Computed values

| formula | symmetry | system | theory | remark | result |
|---|---|---|---|---|---|
| Pd6Ge2Si | P-62m | - | GGA-PBEsol | - | min. optical phonon freq. at Γ (imag. as negative) 63.11 cm-1; phonon-limited in-plane resistivity ρab at 300 K 18.97 μΩ·cm; phonon-limited resistivity along the c axis at 300 K 15.11 μΩ·cm; electron-phonon coupling constant λ 0.291; electronic mean free path at T = 300 K 10.91 nm |
| Zr2Nb5 | R-3m | - | SevenNet-l3i5 (machine-learned potential) | doubtful: it relaxed to a cell whose proportions differ from the given one's by over 8% | min. optical phonon freq. at Γ (imag. as negative) 92.82 cm-1 |
| Ni2PtAg3Bi6 | R-3 | (0001) biaxial strain, ε = -1% | r²SCAN | - | min. optical phonon freq. at Γ (imag. as negative) 54.69 cm-1 |
| Ti2Rh | I4/mmm | ε_biax = +1% in the (100) plane, all other strains zero | PET-MAD-S 1.6 (machine-learned potential) | - | min. optical phonon freq. at Γ (imag. as negative) 176.6 cm-1 |
| tetragonal SrTiO3 | I4/mcm | - | PET-MAD-S 1.6 (machine-learned potential) | - | min. optical phonon freq. at Γ (imag. as negative) -78.17 cm-1 |
| Al2TaC3 | P-3m1 | - | BEEF-vdW | - | min. optical phonon freq. at Γ (imag. as negative) 35.87 cm-1 |
| Mn3FeAl4 | P4/mmm | ε_biax = +3% in the (110) plane, all other strains zero | SevenNet-0 (machine-learned potential) | - | min. optical phonon freq. at Γ (imag. as negative) 68.41 cm-1 |
| YNi2Si2 | I4/mmm | (110) biaxial strain, ε = -1% | r²SCAN | - | min. optical phonon freq. at Γ (imag. as negative) 133.0 cm-1 |
| Nb8V | I4/mmm | - | r²SCAN | - | min. optical phonon freq. at Γ (imag. as negative) 112.5 cm-1 |
| YZnNiGe2 | I-4m2 | - | HSE | - | min. optical phonon freq. at Γ (imag. as negative) 66.89 cm-1 |
| ordered AlAs0.5Sb0.5 | P-4m2 | - | DFT-LDA | - | min. optical phonon freq. at Γ (imag. as negative) 76.25 cm-1 |
| K2AlInO4 | P2/m | - | r²SCAN | - | min. optical phonon freq. at Γ (imag. as negative) 115.6 cm-1; orientationally averaged electronic relative permittivity εr,∞ 3.333; zero-frequency electronic refractive index (directional average) 1.826 |
| ordered TaSi0.5Ge0.5 | P2/m | - | PET-OMAD-S (machine-learned potential) | - | min. optical phonon freq. at Γ (imag. as negative) -81.84 cm-1 |
| B35 FeGe | - | ε_[1-100] = -1.2%, uniaxial | HSE | - | min. optical phonon freq. at Γ (imag. as negative) 95.90 cm-1 |
| FeInF6 | R-3 | - | MACE-MPA-0 (machine-learned potential) | not the ground state | min. optical phonon freq. at Γ (imag. as negative) 71.40 cm-1 |
| chalcopyrite CdGeAs2 | - | ε_[110] = +1.5%, uniaxial | r²SCAN | - | min. optical phonon freq. at Γ (imag. as negative) 47.04 cm-1 |
| HfW4S10 | C2/m | - | rVV10 | - | min. optical phonon freq. at Γ (imag. as negative) 43.96 cm-1 |
| MnNi | Cmmm | - | GGA-PBEsol | doubtful | min. optical phonon freq. at Γ (imag. as negative) 162.2 cm-1 |
| RbK2ReO4 | I-4 | at a pressure of 15 GPa | r²SCAN | - | min. optical phonon freq. at Γ (imag. as negative) 103.8 cm-1; orientationally averaged electronic relative permittivity εr,∞ 3.429; zero-frequency electronic refractive index (directional average) 1.852; optical birefringence (extraordinary minus ordinary) -0.141 |
| Hf2GeN | P63/mmc | - | HSE | - | min. optical phonon freq. at Γ (imag. as negative) 64.66 cm-1 |
| MgBi2HfO6 | R3 | [11-20]–[0001] shear strain: +4.5% | SevenNet-0 (machine-learned potential) | - | min. optical phonon freq. at Γ (imag. as negative) 68.57 cm-1 |
| ordered Sn0.5Ge2.5C | Cmm2 | at a pressure of 2 GPa | PET-OMat-S (machine-learned potential) | - | min. optical phonon freq. at Γ (imag. as negative) 78.46 cm-1 |
| LuZr3 | Pmm2 | - | MACE-MPA-0 (machine-learned potential) | - | min. optical phonon freq. at Γ (imag. as negative) 64.52 cm-1 |
| cubic perovskite CsMgCl3 | - | - | BLYP | - | min. optical phonon freq. at Γ (imag. as negative) 72.45 cm-1; orientationally averaged electronic relative permittivity εr,∞ 2.865; zero-frequency electronic refractive index (directional average) 1.692; optical birefringence (extraordinary minus ordinary) 0.000 |